crystal & symmetry & method & result \\
\hline
CrAsS & No. 14 & DFT-r2SCAN & net magnetization 1.00 μ_B/atom \\
Hg₅Al₂Cl₈ & No. 2 & r2SCAN+D4 & E_form -1.18 eV per atom \\